Computed values

crystal & symmetry & case & theory & remark & result \\
\hline
clean monoclinic HfO2(-111) slab & - & N atom (in C2H6N; bonded to 2 C, and to Hf of the surface) of reacted SiMe2(NMe2)2 (split into C4H12NSi (on Hf and O) and C2H6N (on Hf)), adsorbate coverage of 0.76 per nm² & PBEsol ΔSCF on r2SCAN+rVV10 geometries & its lab check passed, but had no case like this; other products may be lower & core-level N 1s binding energy (from the vacuum level of the adsorbate-free surface, calibrated to one measured line) 402.57 eV \\
β-Si3N4 & P63/m & Bi on Si's site, in its lowest form at each charge & r²SCAN & not checked against measurements & relaxation volume (charge +1, Fermi level at the valence band top) 13.8 Å³; relaxation volume (charge +1, Fermi level at the conduction band bottom) 16.1 Å³; slope of the formation energy with tensile biaxial strain in the (001) plane (charge +1, Fermi level at the valence band top) -334 meV/%; slope of the formation energy with tensile strain under uniaxial stress along [100] (charge +1, Fermi level at the valence band top, minimum over orientations) -115 meV/%; slope of the formation energy with tensile strain under uniaxial stress along [100] (charge +1, Fermi level at the valence band top, maximum over orientations) -82 meV/% \\
SiI2CH3 adsorbed on Si-terminated tetragonal WSi2(112) & - & - & rev-vdW-DF2 & this method missed its lab check & formation energy (against CH4(g), SiH4(g), HI(g) and H2(g)) -2.66 eV \\
2H-aluminum nitride & - & substitutional Ru on the Al site (Ru_Al), M_tot = 2 μ_B at q = -1, M_tot = 3 μ_B at q = -2 & DD-r2SCAN & the spin is unsure; a lower electronic state was found; such values missed their lab check & relaxation energy (charge -1, from the geometry of charge -2) 1.02 eV; Huang Rhys factor (charge -1, from the geometry of charge -2) 45; effective phonon energy (charge -1, along the -1/-2 configuration coordinate) 19 meV; relaxation energy (charge -2, from the geometry of charge -1) 1.09 eV; Huang Rhys factor (charge -2, from the geometry of charge -1) 47; effective phonon energy (charge -2, along the -1/-2 configuration coordinate) 20 meV \\
elementary step Rh(C2H5)Cl2* + H* → RhCl2* + C2H6* on Rh(111) & - & - & rev-vdW-DF2 & this method puts whole depositions too far uphill & reaction energy (each species adsorbed separately) -0.05 eV \\
an isolated pair of neutral N and Br atoms & - & lowest electronic state found, head-on collision, by centre-of-mass energy & scalar-relativistic MP2 & not checked against measurements & distance of closest approach (at 1 eV) 1.400 Å; distance of closest approach (at 3 eV) 1.334 Å; distance of closest approach (at 10 eV) 1.204 Å; distance of closest approach (at 30 eV) 1.040 Å; distance of closest approach (at 100 eV) 0.824 Å; distance of closest approach (at 300 eV) 0.603 Å \\
marcasite-type cobalt diarsenide & - & at the r2SCAN equilibrium geometry, lattice constants ordered c < a < b & HSE06 + Boltzmann transport with a constant mean free path & not checked against measurements & transverse orbital magnetoresistance Δρ/ρ (averaged over three axes, with field times mean free path at 100 T nm) 0.30 %; transverse orbital magnetoresistance Δρ/ρ (averaged over three axes, with field times mean free path at 1000 T nm) 15 %; longitudinal orbital magnetoresistance Δρ/ρ (averaged over three axes, with field times mean free path at 100 T nm) 0.19 %; longitudinal orbital magnetoresistance Δρ/ρ (averaged over three axes, with field times mean free path at 1000 T nm) 11 % \\
an O vacancy in a stack of amorphous HfO2 between W(110) electrodes & - & 1.3 Å from the electrode's outer plane at interface 2, at a site bonded to 1 Hf + 3 W, 8.8×10¹³ per cm² & HSE & one site in one model; only its sign was checked against measurements & shift of the electron barrier (positive if the effective work function rises) 0.03 eV \\
reaction of the OH⁻ anion with Ga(OH)2(H2O)–SbH2 (model compound for GaSb) that cleaves the Ga–Sb linkage in water & - & hydrolytic pathway, 1 M etchant, 3 added explicit waters & B3LYP-D4/C-PCM & this method missed its lab check; the metal has fewer neighbors than in many solids, so may react far more easily than its film; the metal may hold too few waters; ωB97M-V's barriers on metals are below measured ones & Gibbs energy rise at 25 °C (between the two points that set ωB97M-V's barrier) 84.5 kJ/mol \\
layer of F adatoms on the Si-terminated C49-TiSi2(021) surface (a < c < b setting) & - & lateral cell area: 1.36 nm² & r2SCAN+rVV10//rev-vdW-DF2 & not checked against measurements; the surface itself rearranges; lies above a mixture of thinner and denser layers in rev-vdW-DF2; may be far too high, as forms that rebuild the surface were set aside & mean formation energy per adsorbate (14.7 per nm², against F2(g)) -4.17 eV \\
H-loss channel forming CrH⁻ in DEA to gaseous CrH2 & - & - & B2GP-PLYP-D3(BJ)//ωB97X-D3(BJ) & not checked against measurements; a ground state's spin is unsure & thermochemical threshold energy at 0 K 1.57 eV \\
a-InZnO (In:Zn = 1:2) & - & O atom (of those within 4 Å) whose 1s level changes most at an O vacancy holding one H (charge +1) & r²SCAN & such values missed their lab check; a learned potential made the glass; some sites include a lasting rearrangement of the glass & size of the quadrupole coupling C_Q of ¹⁷O (mean over 6 sites) 4.08 MHz; size of the quadrupole coupling C_Q of ¹⁷O (lowest of 6 sites) 2.01 MHz; size of the quadrupole coupling C_Q of ¹⁷O (highest of 6 sites) 5.63 MHz; scatter (1σ) of the size of the quadrupole coupling C_Q of ¹⁷O (over 6 sites) 1.65 MHz \\
transition state of the gas-phase protolysis RuCp2 + CH3OH → Ru(CH3O)Cp + CpH & - & singlet PES & ωB97X-D3(BJ) & - & magnitude of the imaginary frequency 1043 cm-1; total Hirshfeld charge on the first reactant's atoms 0.15 e \\
the aqueous conversion of [Fe(H2P2O7)(H2O)4]⁺ (octahedral, sextet, ligand bound by 2 phosphoryl O, protonated at phosphoryl O ×2) to [Fe(H2P2O7)(H2O)5]⁺ (octahedral, sextet, ligand bound by 1 phosphoryl O, protonated at phosphoryl O ×2) & - & balanced by liquid water; ligand, in any protonation state: pyrophosphate & r2SCAN-D4/SMD//B3LYP-D4 with no outer waters & not checked against measurements & standard Gibbs energy change at 25 °C 8.1 kJ/mol \\
amorphous InGaZnO_x (In/Ga/Zn molar ratio 2/3/1) & - & no defects, quench #2 & r2SCAN ΔSCF & such values missed their lab check; a learned potential made the glass & change in the mean binding-energy difference O 1s less In 3d (relative to crystalline In2O3) 0.04 eV; change in the mean binding-energy difference O 1s less Ga 2p (relative to crystalline β-Ga2O3) -0.19 eV; change in the mean binding-energy difference O 1s less Zn 2p (relative to crystalline ZnO) -0.47 eV \\
He + Ar system (two neutral atoms in free space) & - & zero of energy at infinitely separated atoms, lowest electronic state obtained & scalar-relativistic PBE0 & the same calculation in r2SCAN missed its lab check on noble gases' repulsion below 80 eV & interaction energy (0.6 Å apart) 77.03 eV; interaction energy (0.7 Å apart) 50.03 eV; interaction energy (0.8 Å apart) 35.52 eV; interaction energy (0.9 Å apart) 26.55 eV; interaction energy (1 Å apart) 19.66 eV; interaction energy (1.1 Å apart) 14.52 eV \\